DFT results

solid Fe(C10H16NO2)(hmds) (C10H16NO2 has SMILES CC([O-])=CC(C)=NCC1CCCO1) (molecular solid, P21/c, 4 f.u. per primitive cell) was studied in r2SCAN+rVV10//rev-vdW-DF2 (remark: the same calculation in rev-vdW-DF2 missed its lab check on differences between like compounds), where its vibrationless sublimation energy Δ_subE at 0 K equals 147.5 kJ/mol and its estimated sublimation enthalpy ΔH_sub at 298 K (static ΔE_sub − 2RT) equals 142.6 kJ/mol.

An O atom (of a hydroxyl; neighbours In at 2.09 Å (which has 6 O), Zn at 2.12 Å (4 O), In at 2.34 Å (5 O); H at 0.975 Å; 0.98 Å from the defect) at interstitial H (charge -1; as a hydroxyl; nearest metals Zn at 2.4 Å, In at 2.4 Å, Zn at 2.4 Å, In at 2.5 Å and Zn at 2.9 Å) in amorphous In-Ga-Zn oxide (In:Ga:Zn = 5:1:6) was studied in r2SCAN ΔSCF (remark: a learned potential made the glass; the structure isn't a minimum in HSE06; it may ionize in a larger cell; metals trap two of the electrons, and in HSE06 such forms are almost never as stable as charge +1; without the cell's charged background, about 0.2 eV higher per unit of positive charge), where its O 1s binding energy relative to the average for oxygen in the defect-free film equals 1.37 eV.